the gas-phase ion-pair formation e⁻ + SbH(iPr)2 → Sb(iPr)2⁺ + H⁻ + e⁻ by r2SCAN-D4//ωB97X-D3(BJ) (remark: not checked against measurements) → thermochemical threshold energy at 0 K 9.17 eV
CaF2(111), ligand transfer F* + Hhfac → hfac* + HF, which hands hfac to a top Ca atom (originally bonded to 7 F), 1.52 nm² cell by RPBE//r2SCAN+rVV10 (remark: not checked against measurements) → adsorption energy before reaction (negative if bound) 0.49 eV, reaction energy (from the separated reactants to the separated products) 1.06 eV
trinickel aluminide (Ni₃Al) (space group Pm-3m), nitrogen in an interstitial position (Nᵢ), lowest-energy site, N coordinated by 6 Ni, relative to gas-phase N₂ by r2SCAN (remark: not checked against measurements; run without spin, though r2SCAN would give the crystal moments) → solution energy (without zero-point energy) -0.27 eV, solution energy (with zero-point energy) -0.23 eV
clean W(110), C atom (in C6H18N3Ti; bonded to 3 H and N; one of 6 alike) of the adsorbed product of the step Ti(NMe2)4 → Ti(NMe2)3* + NMe2*, adsorbate coverage of 0.88 per nm² by PBEsol ΔSCF on r2SCAN+rVV10 geometries (remark: not checked against measurements; the product may have lower forms) → core-level C 1s binding-energy shift (relative to C bonded to 3 H and N in gaseous Ti(NMe2)4, a mean over 8 such atoms, after adding the adsorbate-free surface's work function) -0.67 eV
diamond cubic Si (space group Fd-3m), Au on Si's site next to Sb on Si's site, charge +1, spin 1/2, about Cs symmetry, nucleus: Si with 4 Si at 2.34 to 2.36 Å, 3.75 Å from the atom with the most spin by DD-PBE0 on HSE06 geometries (remark: the ground state is unsure) → net spin on the atom (in its Voronoi cell) 0.027 electrons
reaction Al(iPr-amd)Cl2* → Al(iPr-amd)Cl* + Cl* on Al-terminated NiAl(100), iPr-amd: N,N'-diisopropylacetamidinate by r2SCAN+rVV10//rev-vdW-DF2 (remark: the same calculation in rev-vdW-DF2 missed its lab check) → activation barrier from the adsorbed reactant 0.44 eV, energy of the transition state relative to the gas-phase reactant -2.42 eV
α-Al2O3 (space group R-3c), C on Al's site next to Ge on Al's site, in its lowest form at each charge by HSE06 (remark: the supercell may bias an open shell's anisotropy; not checked against measurements) → transition level above the valence band top at a hydrostatic volume change of -1.5% (+1/0) 4.772 eV, transition level above the valence band top at a hydrostatic volume change of +1.5% (+1/0) 4.727 eV, transition level above the valence band top at -2% biaxial strain in the (001) plane (+1/0) 4.894 eV, transition level above the valence band top at -1% strain under uniaxial stress along [100] (+1/0) 4.773 eV, transition level above the valence band top at +1% strain under uniaxial stress along [100] (+1/0) 4.687 eV
(100)-oriented orthorhombic Hf₀.₅Zr₀.₅O₂ on amorphous Al₂O₃, O atom (bonded to 3 Al at 1.78 to 1.83 Å; 2.6 Å from the defect's centre; 2.3 Å into the amorphous Al2O3 from the interface) at an O vacancy (charge 0; at the interface) in a stack by HSE06 (remark: one small model of the interface; the alloy is an ordered stand-in) → intrinsic-atomic-orbital (IAO) charge of O (ground state) -0.90 e